DFT results

At the r²SCAN level, LiZn2GaO4 [Pc] shows a largest principal effective mass of holes of 3.22 mₑ, an energy separation between the highest and second-highest valence bands at the VBM k-point of 0.01 eV, a minimum interband spacing to the next-higher band over near-edge electron states of 3.78 eV and a minimum splitting between the top two valence bands near the VBM of 0.00 eV.
At the r2SCAN+rVV10 level, cubic CsSnBr3 [Pm-3m] shows a largest principal effective mass of holes of 0.05 mₑ, a minimum interband spacing to the next-higher band over near-edge electron states of 0.00 eV, an energy of the lowest opposite-spin conduction state above the conduction band minimum of 0.00 eV, an abs(Ev↑ − Ev↓) of 0.00 eV and a heavier-carrier mean m* of 0.27 mₑ.
At the r2SCAN+rVV10 level, AgCdScI6 [P312] shows a largest principal effective mass of holes of 0.97 mₑ, an energy separation between the highest and second-highest valence bands at the VBM k-point of 0.00 eV, a minimum interband spacing to the next-higher band over near-edge electron states of 0.61 eV, a minimum splitting between the top two valence bands near the VBM of 0.00 eV, a largest effective mass of either carrier type along any direction of 0.97 mₑ and a DOS effective mass (electron or hole, whichever is larger) of 2.81 mₑ.
At the r2SCAN+rVV10 level, TlFeO2 [I-42d] shows a largest principal effective mass of holes of 9.78 mₑ, an energy separation between the highest and second-highest valence bands at the VBM k-point of 0.48 eV, a minimum interband spacing to the next-higher band over near-edge electron states of 0.28 eV and a minimum splitting between the top two valence bands near the VBM of 0.23 eV.
According to r²SCAN, BaS2 [C2/c] has a largest principal effective mass of holes of 7.74 mₑ, an energy separation between the highest and second-highest valence bands at the VBM k-point of 0.15 eV, a minimum interband spacing to the next-higher band over near-edge electron states of 0.07 eV and a minimum splitting between the top two valence bands near the VBM of 0.09 eV.
At the r²SCAN level, double perovskite Sr2ZnTeO6 [I4/m] shows a largest principal effective mass of holes of 2.619 mₑ and an energy separation between the highest and second-highest valence bands at the VBM k-point of 0.31 eV.
According to r²SCAN, Pb3V2O8 [R-3m] has a largest principal effective mass of holes of 3.39 mₑ, an energy separation between the highest and second-highest valence bands at the VBM k-point of 0.66 eV, a minimum interband spacing to the next-higher band over near-edge electron states of 0.00 eV and a minimum splitting between the top two valence bands near the VBM of 0.41 eV.
At the r²SCAN level, LiPSe2 [Cc] shows a largest principal effective mass of holes of 1.10 mₑ, an energy separation between the highest and second-highest valence bands at the VBM k-point of 0.39 eV, a minimum interband spacing to the next-higher band over near-edge electron states of 1.63 eV, a minimum splitting between the top two valence bands near the VBM of 0.21 eV and a heavier-carrier mean m* of 0.82 mₑ.
At the r2SCAN+rVV10 level, KCrSnS4 [Pm] (remark: or more) shows a largest principal effective mass of holes of 50 mₑ.
At the r2SCAN+rVV10 level, PbCN2 [Pnma] shows a largest principal effective mass of holes of 2.21 mₑ, an energy separation between the highest and second-highest valence bands at the VBM k-point of 0.54 eV, a minimum interband spacing to the next-higher band over near-edge electron states of 0.00 eV, a minimum splitting between the top two valence bands near the VBM of 0.00 eV, an in-plane m*h,min of 0.44 mₑ and a valence-band effective mass ratio of the heaviest to the lightest in-plane direction of 3.7.
At the r²SCAN level, Li2SiO3 [Cmc2_1] shows a largest principal effective mass of holes of 3.70 mₑ, an energy separation between the highest and second-highest valence bands at the VBM k-point of 0.00 eV, a minimum interband spacing to the next-higher band over near-edge electron states of 3.42 eV and a minimum splitting between the top two valence bands near the VBM of 0.00 eV.
At the r2SCAN+rVV10 level, Cs2AgSbI6 [I4/m] shows a largest principal effective mass of holes of 1.66 mₑ, an energy separation between the highest and second-highest valence bands at the VBM k-point of 0.92 eV, a minimum interband spacing to the next-higher band over near-edge electron states of 1.95 eV, a minimum splitting between the top two valence bands near the VBM of 0.82 eV, a largest effective mass of either carrier type along any direction of 1.66 mₑ and a DOS effective mass (electron or hole, whichever is larger) of 0.77 mₑ.